Simulation summary

When one N atom replacing one O atom in a-InGaZnO₄ cooled at a rate of 270 K ps⁻¹ (charge 0, with N bonded to Ga at 1.91 Å, In at 2.13 Å, In at 2.26 Å) is calculated with DFT-r2SCAN (remark: a learned potential made the glass), the Bader charge of that N is -1.13 e.